HSE06 gives a (001) film of VPt3 (about 9 Å thick ({0001} on the underlying hexagonal axes), with Rh for the outermost Pt) a density of states within about 0.2 eV of the Fermi level of 0.743 states/eV per atom.